* gaseous Ni(MeCp)(OH), name: hydroxo(methylcyclopentadienyl)nickel: binary-encounter-Bethe (BEB) theory on G0W0 levels//ωB97X-D3(BJ) (remark: not checked against measurements) total electron-impact ionization cross section at 10 eV 0.323 Å², total electron-impact ionization cross section at 12 eV 1.14 Å², total electron-impact ionization cross section at 15 eV 2.91 Å², total electron-impact ionization cross section at 20 eV 6.74 Å², total electron-impact ionization cross section at 30 eV 12.6 Å², total electron-impact ionization cross section at 50 eV 17.9 Å²